Computed values

- fluorinated monoclinic HfO2(-111), with 18.3 F per nm², surface Hf atom (bonded to 4 F and 4 O; 2.2 Å below the adsorbate-free surface's top heavy atom) beside intact adsorbed hexafluoroacetylacetone (enol), coverage 0.76 per nm²: r2SCAN ΔSCF on r2SCAN+rVV10 geometries (remark: its lab check passed, but had no case like this; the surface is metastable, as it has a lower form; a bond of the surface opens; less sure for a transition metal in a compound) XPS chemical shift of Hf 4f7/2 from the substrate component 1.11 eV, initial-state contribution to the substrate-referenced hafnium 4f7/2 binding-energy shift 0.81 eV, final-state relaxation term in BE(Hf 4f7/2) − BE(substrate Hf 4f7/2) 0.30 eV
- sinoite (disilicon dinitride oxide), point defect Zn_i: r2SCAN with HSE06 band edges (remark: a lower state may be missing) ZPL energy for hole capture by the 0 charge state 3.49 eV, reorganization energy for hole capture by the q = 0 defect 1.04 eV, average vibrational quantum for hole capture by a center of charge 0 63 meV, lower bound on the Huang–Rhys factor S for hole capture in charge state 0 16.4, ΔEb (classical, nonradiative hole capture, q = 0) 1.43 eV, photoluminescence linewidth at 300 K for recombination of a valence-band hole with the defect in charge state 0 0.66 eV
- gas-phase oxidative-addition pathway from Ni(CO)3 + H2 to NiH2(CO)3: PW6B95-D3(BJ)//ωB97X-D3(BJ) (remark: the same calculation in ωB97M-V missed its lab check on transition metals' reaction enthalpies; a species has a lower, rearranged form; the path may end in a higher isomer of the product) reaction enthalpy ΔHr (298 K) 72.2 kJ mol⁻¹
- initially bare Ru(10-10), after adsorbing 17.4 O per nm², removal of one surface atom as Ru(g), 0.92 nm² cell: r2SCAN+rVV10 (remark: not checked against measurements; a rebuilt layer, which a real surface needn't reach; an upper bound; r2SCAN+rVV10's magnetism here may be an artefact) energy cost of removal at the easiest site found, with any ligands abstracted from the surface 8.15 eV
- Si vacancy near the interface of HfO2/SiO2 on Si0.75Ge0.25(001) strained to Si, 1.7 Å into the Si0.75Ge0.25 from interface 1, the upper (001) face of Si0.75Ge0.25 against SiO2, at a site bonded to 1 Ge + 3 Si: HSE06 (remark: one site in one model; one charge is only metastable; a nearby site is lower; a lower state of another sort isn't counted; includes a wider rearrangement of the stack; not converged with the cell's size; an unsure charge correction; this method missed its lab check; includes rebonding) mass-weighted structural difference between the equilibrium geometries in charge states -2 and -4 12.4 amu^½ Å
- AlCl3 adsorbed on 4H-SiC(0001) with monolayer OH termination of the top Si atoms, molecularly adsorbed at 1.02 per nm²: RPA+rSE@PBEsol//r2SCAN+rVV10 (remark: not checked against measurements; an idealized termination; counts from the monomer, though the vapour can be largely dimers) adsorption energy E_ads (negative = exothermic) -1.62 eV
- clean TiN (100) facet, reaction SiMe3(OMe) → C4H11OSi* + H* (by C-H scission, on the surface's metal atoms; SiMe3(OMe) = methoxytrimethylsilane), A = 1.16 nm², P = 10 Pa: transition-state theory on optB88-vdW//r2SCAN+rVV10 (remark: r2SCAN+rVV10 missed its lab check on sticking probabilities; with estimated vibrations) Ea(from adsorbed state, 250 °C) in the Arrhenius rate law 1.41 eV, log10 of the forward rate constant from the adsorbed state (s⁻¹) at 250 °C -1.1, lg(k_rev/s⁻¹), T = 250 °C 2.4, decadic logarithm of the reaction probability per incident molecule at 250 °C -11.0
- TiC (Fm-3m), randomly placed Ti vacancies, 12.0 per 100 lattice sites, or 24% of the Ti sites: LDA on PBEsol geometries (remark: many defects may have changed form on relaxing; some light atoms bonded to each other; not fully relaxed) g(EF), electronic density of states per atom at the Fermi level 0.29 states/(eV atom)